With ωB97M-V//ωB97X-D3(BJ), we obtain for the gas-phase ion-pair formation e⁻ + AlCl2 → AlCl⁺ + Cl⁻ + e⁻ (remark: not checked against measurements) a thermochemical reaction threshold ΔE(0 K) of 8.54 eV.
With PBE0-D3(BJ)//ωB97X-D3(BJ), we obtain for the gas-phase dissociative ionization e⁻ + Hf(vinyl)4 → Hf(vinyl)3⁺ + C2H3 + 2 e⁻ (remark: not checked against measurements) a thermochemical reaction threshold ΔE(0 K) of 9.23 eV.
Calculations on the process MoF3Cl(g) + e⁻ → MoF3(g) + Cl⁺(g) + 2e⁻ with CCSD(T)//ωB97X-D3(BJ) (remark: not checked against measurements) yield a thermochemical reaction threshold ΔE(0 K) of 16.12 eV.
Calculations on the reaction InF2(NH2)(g) + e⁻ → InF2⁻(g) + NH2(g) with ωB97M-V//ωB97X-D3(BJ) (remark: not checked against measurements) yield a thermochemical reaction threshold ΔE(0 K) of -0.26 eV.